At the r²SCAN+rVV10 with HSE06 band edges level, monoclinic Cu$_{2}$GeS$_{3}$(010) on a rhombohedral KErS$_{2}$(10$\bar{1}$1) substrate (remark: 4f levels left out) shows a valence band offset E$_{v}$(Cu$_{2}$GeS$_{3}$) − E$_{v}$(KErS$_{2}$) of 1.23 eV and a conduction band offset E$_{c}$(Cu$_{2}$GeS$_{3}$) − E$_{c}$(KErS$_{2}$) of -0.737 eV. According to r²SCAN+rVV10 with HSE06 band edges, monoclinic ZrS$_{3}$(001) on an antifluorite Mg$_{2}$Si(110) substrate has a valence band offset E$_{v}$(ZrS$_{3}$) − E$_{v}$(Mg$_{2}$Si) of -1.05 eV and a conduction band offset E$_{c}$(ZrS$_{3}$) − E$_{c}$(Mg$_{2}$Si) of 0.382 eV.